compound; system; functional; remark; Arrhenius activation energy for molecular desorption (250 °C) [eV]; log10 of the prefactor of molecular desorption in s⁻¹ at 250 °C; common logarithm of k_des in s⁻¹ for the molecularly adsorbed species leaving intact at 150 °C; common logarithm of k_des in s⁻¹ for the molecularly adsorbed species leaving intact at 250 °C; common logarithm of k_des in s⁻¹ for the molecularly adsorbed species leaving intact at 350 °C
amorphous SiO2 with 4.1 OH per nm²; "bis(ethylcyclopentadienyl)ruthenium adsorbed on a full inhibitor layer of butyltrihydroxysilane (bound by Si(nBu)(OH)3 + H* → SiC4H11O2* + H2O; 2.8 per nm²), less one molecule per cell,, 1.45 nm² cell"; transition-state theory on r2SCAN+rVV10; "not checked against measurements; one patch of a glass that a learned potential made; the slab has a lower form; with estimated vibrations"; 0.93; 18.2; 7.2; 9.3; 10.7